Q: What does r2SCAN give for monoclinic Hg2AlPSe2 (#9)?
A: The electron effective mass m* is 0.11 m₀.

Task: estimate the r2SCAN result for 3R-CuGaO2.
Answer: electron effective mass m* 0.50 m₀

Task: estimate the r2SCAN result for TlReO4 (I41/a).
Answer: electron effective mass m* 1.41 m₀

Q: What does r²SCAN+rVV10 give for CaGa2As2 (P63/mmc)?
A: The electron effective mass m* is 0.25 m₀.